DFT results

At the r2SCAN + T-matrix and Boltzmann transport level, a boron-on-carbon substitution (BC) in 4H-SiC (4H, C(k) site, q = -1, defect concentration 1×10²⁰ cm⁻³, free-carrier scattering neglected, directionally averaged) (remark: this method missed its lab check on dopants that give free carriers; the defect's scattering is probably a little low; the change in the bonds probably reaches beyond the atoms calculated) shows a lattice thermal conductivity at 200 K of 836 W/(m K), a lattice thermal conductivity at 400 K of 255 W/(m K) and a lattice thermal conductivity at 600 K of 150 W/(m K).